- rhombohedral Sr₂AuO₂I [#166]: r²SCAN lattice constant a 4.127 Å, lattice constant c 30.34 Å, density 5.913 g/cm³, mean distance to the nearest neighbour 2.395 Å, mean distance from Sr to its 3 nearest neighbours 2.440 Å
- Z-phase TaCrN [#129], biaxially strained by +1.5% in the (001) plane: AM05 density of states within about 0.2 eV of the Fermi level 0.386 states/eV per atom, energy relative to the unstrained cell 11.52 meV/atom, mean in-plane stress, positive in tension 11.00 GPa
- monoclinic Al₄SbN₃ [#4]: r2SCAN+D3(BJ)-ATM formation energy -0.9 eV per atom
- AlSiP [Cm]: AM05 volume 20 Å³ per atom
- Ga4N3As [P3m1], -1.5% biaxial strain in the (10-10) plane: r²SCAN (remark: doubtful) energy relative to the unstrained cell 4.765 meV/atom
- monoclinic indium copper oxide (InCu₃O₂) [#3]: GGA-PBEsol (remark: without LO-TO splitting) highest zone-center phonon 658 cm⁻¹
- orthorhombic La-Ni-Cu compound La₂NiCu [#38]: MS1 density of states within about 0.2 eV of the Fermi level 0.914 states/eV per atom, mean Fermi velocity 3.323 10⁵ m/s
- Gd2MnFe2 [Immm], at 5 GPa: GGA-PBEsol longest distance from Gd to its first shell of neighbours 3.244 Å, change in volume -4.150 %
- tetragonal Hf-Zr-Au compound HfZr₃Au₂ [#99]: PET-OMAD-S (machine-learned potential) lowest optical phonon at the zone centre (negative if imaginary) 55.47 cm⁻¹
- Mg4BrClI6 [Cm]: rVV10 hole mass (harmonic mean over directions) 0.654 m_e, shear modulus (Hill average) 9.99 GPa, Young's modulus (Hill average) 25.53 GPa, highest zone-centre vibration of the computed cell 262.4 cm⁻¹, energy of mixing from Mg2BrI3 and Mg2ClI3 in the Pm structure 0.030 meV/atom, Poisson's ratio (Hill average) 0.278
- monoclinic tin lead silicide (Sn₂PbSi₅) [#8]: PET-MAD-S 1.6 (machine-learned potential) lowest optical phonon at the zone centre (negative if imaginary) 52.58 cm⁻¹
- orthorhombic cesium gold bromide (Cs₂AuBr) [#63]: HSE calculated smallest direct gap 1.215 eV
- cubic lithium tetrathioantimonate (Li₃SbS₄) [#215], biaxially strained by +1% in the (001) plane: r²SCAN energy relative to the unstrained cell 0.539 meV/atom, mean in-plane stress, positive in tension 0.392 GPa
- Ti₃C₂Ga MAX phase: mBEEF density of states within about 0.4 eV of the Fermi level 0.279 states/eV per atom
- cubic Ru-Ga-Al compound Ru₂GaAl [#225]: r²SCAN phonon-limited resistivity at 300 K 9 μΩ cm
- hexagonal magnesium platinum gallium silicide (Mg₄Pt₂GaSi) [#187]: PET-OMAD-S (machine-learned potential) shear modulus (Hill average) 52.64 GPa, Young's modulus (Hill average) 133.2 GPa, elastic constant C11 191.4 GPa, elastic constant C12 90.77 GPa, elastic constant C13 38.61 GPa, elastic constant C33 151.5 GPa